{"formula": "Rb2CoF4", "sg": "I4/mmm", "case": "+2% uniaxial strain along [110]", "xc": "r2SCAN", "density of states within about 0.2 eV of the Fermi level [states/eV per atom]": 0.635, "spin polarisation near the Fermi level [%]": -100, "largest spin moment on one atom [μB]": 2.749, "uniaxial stress, positive in tension [GPa]": 1.350}
{"formula": "YFeIrSi₂", "sg": "I4̄m2, tetragonal", "case": "(001)-plane biaxial strain: -2%", "xc": "r2SCAN", "volume [Å³/atom]": 15}
{"formula": "MgZn2Bi2", "sg": "P-3m1", "xc": "HSE06", "calculated band gap [eV]": 0.0}
{"formula": "V2Ni2Au", "sg": "P4/mbm", "xc": "SevenNet-l3i5 (machine-learned potential)", "remark": "without LO-TO splitting", "highest zone-center phonon [cm-1]": 305}
{"formula": "ScTaO₄", "sg": "P2₁, monoclinic", "case": "strained +1.5% in shear between [100] and [010]", "xc": "r2SCAN", "energy relative to the unstrained cell [meV/atom]": 1.133, "shear stress [GPa]": 2.179}
{"formula": "CuAlS₂", "sg": "Pmn2₁, orthorhombic", "observed": "CuAlS2 (chalcopyrite, I-42d): refractive index = 2.4", "xc": "HSEsol", "onset of strong absorption (10 per μm) [eV]": 3.269, "reflectance at 589 nm [%]": 21.01, "refractive index at 589 nm": 2.691, "extinction coefficient at 589 nm": 0.070, "refractive index at 193 nm": 2.622}
{"formula": "Be₂Si₂P₃As", "sg": "Pm, monoclinic", "case": "ordering with P1 symmetry, 50% of pairs unlike", "xc": "PBEsol", "formation energy [eV/atom]": -0.3}
{"formula": "AgBaCoH₆", "sg": "F4̄3m, cubic", "case": "cell parameters taken from NaBaCoH₆", "xc": "HSE06", "calculated band gap [eV]": 4.3}
{"formula": "Mn₃Fe₂Pt", "sg": "P3m1, trigonal", "xc": "r2SCAN", "remark": "not the ground state", "formation energy [eV/atom]": 0.0}
{"formula": "Sc₄TeSe₅", "sg": "C2, monoclinic", "case": "uniaxial [100] strain of +3.6%, laterally clamped", "xc": "HSE06", "calculated smallest direct gap [eV]": 1.917, "hole mass (harmonic mean over directions) [m_e]": 0.365, "energy relative to the unstrained cell [meV/atom]": 9.922, "uniaxial stress, positive in tension [GPa]": 3.507}
{"formula": "Sc6TeO12", "sg": "R-3", "case": "at 12 GPa", "xc": "evGW@r²SCAN", "onset of strong absorption (10 per μm) [eV]": 7.814, "reflectance at 589 nm [%]": 9.908, "refractive index at 589 nm": 1.919, "extinction coefficient at 589 nm": 0.000, "refractive index at 193 nm": 2.213, "extinction coefficient at 193 nm": 0.000}
{"formula": "BaCaMg4Bi4", "sg": "Cmme", "case": "on the lattice of BaCaMg4Sb4", "xc": "HSE06", "calculated band gap [eV]": 0.3}
{"formula": "ZrRu6Si5", "sg": "Cmmm", "xc": "AM05", "density of states within about 0.4 eV of the Fermi level [states/eV per atom]": 0.293}
{"formula": "ReO3-type ScF₃", "xc": "PBE0", "calculated band gap [eV]": 9.6}
{"formula": "Mg₃Al₂S₆", "sg": "R3, rhombohedral", "case": "cell parameters taken from Mg₃Al₂Se₆", "xc": "r²SCAN0", "calculated smallest direct gap [eV]": 4.595}
{"formula": "Zr₂CoNi", "sg": "Amm2, orthorhombic", "xc": "PET-OMAD-S (machine-learned potential)", "volume [Å³/atom]": 16}
{"formula": "Mg₂SnS₄", "sg": "Fd3̄m, cubic", "xc": "PBEsol", "formation energy [eV/atom]": -1.0}
{"formula": "Ag4AlGa3Te8", "sg": "C2", "xc": "OFR2", "remark": "doubtful: it includes the strain energy of another functional's geometry", "formation energy [eV/atom]": -0.3}
{"formula": "MgSiO3 post-perovskite", "sg": "Cmcm", "case": "+1.2% uniaxial strain along [100]", "xc": "HSE06", "longest distance from Si to its first shell of neighbours [Å]": 1.811, "mean transverse strain [%]": -0.125}
{"formula": "Fe13Ge3", "sg": "Pm-3m", "case": "+0.75% biaxial strain in the (001) plane", "xc": "PBEsol", "density of states within about 0.4 eV of the Fermi level [states/eV per atom]": 0.970, "spin polarisation near the Fermi level [%]": -3.02, "largest spin moment on one atom [μB]": 2.487, "energy relative to the unstrained cell [meV/atom]": 0.630, "mean in-plane stress, positive in tension [GPa]": 1.235}
{"formula": "CoAg", "sg": "P4/nmm, tetragonal", "xc": "LDA", "volume [Å³/atom]": 13}
{"formula": "Hf₂Ir₂Co₂InPb", "sg": "P4̄m2, tetragonal", "case": "cell parameters taken from Hf₂Ir₂Co₂InGa", "xc": "r2SCAN", "mean distance to the nearest neighbour [Å]": 2.685, "mean distance from the Pb site to its 14 nearest neighbours [Å]": 2.914}
{"formula": "Hf₅Se₉Te", "sg": "P3m1, trigonal", "xc": "r²SCAN+D3(BJ)", "density of states within about 0.4 eV of the Fermi level [states/eV per atom]": 0.150}
{"formula": "Hf₅TaGeC₃", "sg": "P3m1, trigonal", "xc": "PBEsol", "density of states within about 0.2 eV of the Fermi level [states/eV per atom]": 0.491}